Calculated properties

r²SCAN gives SrReO3 in C2/m, monoclinic an effective mass of electrons of 1.85 m_e.